Simulation summary

HfZrSe2Te2, ultrathin sheet by PBE -> lattice constant a 3.826 Å, lattice constant b 6.725 Å, mean distance to the nearest neighbour 2.764 Å, height between the outermost atoms 3.736 Å
ordered Mg0.5Zn0.5Te [P3m1] by r2SCAN+D3(BJ) -> calculated smallest direct gap 1.894 eV
IrNi3Si8 [P4/mmm] by PBE -> density 5.897 g/cm³, mean distance to the nearest neighbour 2.367 Å, lattice constant a 3.910 Å, lattice constant c 10.92 Å, mean distance from the Ir site to its 8 nearest neighbours 2.454 Å
Ni3Pd [P-6m2] by WC -> density of states within about 0.2 eV of the Fermi level 2.116 states/eV per atom, mean Fermi velocity 1.877 10⁵ m/s, spin polarisation near the Fermi level -81.15 %, largest spin moment on one atom 0.763 μB